At the HSE06+D3(BJ) level, a sheet of WMoVSe6 in Cm (1 layer) shows a computed E$_{gap}$ of 0.8 eV. At the WC level, ordered BeSe$_{0.5}$Te$_{0.5}$ in I$\bar{4}$2d shows a hole eff. mass (directional harmonic avg.) of 0.399 m₀.